Computed values

PW91 run on theta-CuGa2 (space group P4/mmm, no. 123) finished: calculated band gap = 0.00 eV
DFT-PBE run on NaLiCl2 (space group P4/mmm), -1.5% biaxial strain in the (001) plane finished: calculated band gap = 5.51 eV
DFT-r2SCAN run on L12 PtNi3 (space group Pm-3m, no. 221), on the lattice of PtCu3 finished: calculated band gap = 0.00 eV
vdW-DF-cx run on Cs2CuF6 (space group Fm-3m, no. 225), -3% uniaxial strain along [111], other dimensions held finished: calculated band gap = 0.00 eV